Formula	Theory	Remark	Hole barrier [eV]
amorphous Si0.8Ta0.2O1.8N0.2 on 4H-SiC	r²SCAN with hybrid band edges	a learned potential made the glass	2.204
a-Sc0.8Pr0.2O1.5/GaN heterojunction	r²SCAN with hybrid band edges	a learned potential made the glass; 4f levels left out	0.895
crystalline Pt3Tc on amorphous Al2O3 with 2 O/nm² between them	r²SCAN with HSE06 band edges	a learned potential made the glass; doubtful	2.918
Zn3V on an a-SiO2 substrate	r²SCAN with HSE06 band edges	a learned potential made the glass; doubtful	5.206
largely disordered Sc3W on an a-Al2O3 substrate, interfacial oxygen 4.5 nm⁻²	r²SCAN with HSE06 band edges	a learned potential made the glass; doubtful	5.352
CuZr on an a-HfO2 substrate	r²SCAN with HSE06 band edges	a learned potential made the glass; doubtful	4.306
a-Si0.7Ge0.3O2/4H-SiC heterojunction	r²SCAN with hybrid band edges	a learned potential made the glass	3.072
largely disordered Cd3Ru on an a-ZrO2 substrate, interfacial oxygen 7 nm⁻²	r²SCAN with HSE06 band edges	a learned potential made the glass; doubtful	3.09